tetragonal Hg1 Na2 Se4 Sn1 (I-4) / r2SCAN / bulk modulus: 26 GPa
tetragonal In4 Sr1 (I4/mmm) / HSE06 / lowest optical phonon at the zone centre (negative if imaginary): -33.48 cm⁻¹
monoclinic Na1 O3 (P2_1) / optB86b-vdW / density of states within about 0.2 eV of the Fermi level: 1.145 states/eV per atom
tetragonal B2 C1 Ni2 Y1 (I4/mmm), biaxial ε∥ = -1.2%, (100) plane / HSE06 / density of states within about 0.2 eV of the Fermi level: 0.354 states/eV per atom
antiperovskite Ca3SnO (Pm-3m), -0.75% biaxial strain in the (111) plane / rSCAN / energy relative to the unstrained cell: 1.113 meV/atom / mean in-plane stress, positive in tension: -1.170 GPa
trigonal H6 Rb2 Sn1 (P-3m1) / MACE-MPA-0 (machine-learned potential) (remark: without LO-TO splitting) / highest zone-center phonon: 1498 cm⁻¹
trigonal As1 Hg1 Sb1 (P3m1) / r²SCAN+D4 / calculated band gap: 0.00 eV
tetragonal Au1 Bi4 In3 (I-42m) / PBEsol / volume: 36.3 Å³ per atom
cubic Bi1 N2 Sb1 Sr6 (Fm-3m) / PET-OMAD-S (machine-learned potential) / volume: 27.3 Å³ per atom
orthorhombic Ge1 Lu1 N1 O2 (Imma), in the unit cell of LaGeNO2 / MACE-MPA-0+D3(BJ) (machine-learned potential) / lowest optical phonon at the zone centre (negative if imaginary): -153.8 cm⁻¹
rhombohedral ordered In0.4Ga0.6P0.2As0.8 (R3m) / HSEsol / electron effective mass: 0.06 electron masses
tetragonal Al2 N1 P1 (P-4m2), -1.6% uniaxial strain parallel to [100] / r2SCAN / volume: 14.7 Å³ per atom
In2CCl2 (P-3m1) / PET-MAD-S 1.6 (machine-learned potential) (remark: without LO-TO splitting) / highest zone-center phonon: 467 cm⁻¹
V2Re (P-3m1) / HISS+SOC / density of states within about 0.2 eV of the Fermi level: 0.512 states/eV per atom / mean Fermi velocity: 5.087 10⁵ m/s
tetragonal Ba1 C2 Ru2 (I4/mmm) / PET-OMat-S (machine-learned potential) / shear modulus (Hill average): 45.23 GPa / Young's modulus (Hill average): 118.8 GPa / elastic constant C11: 219.9 GPa / elastic constant C12: 123.9 GPa / elastic constant C13: 39.17 GPa / elastic constant C33: 155.3 GPa
tetragonal P1 Pd1 Sr1 (I4_1md), -1.5% uniaxial strain parallel to [100] / PBEsol / lowest optical phonon at the zone centre (negative if imaginary): 103.2 cm⁻¹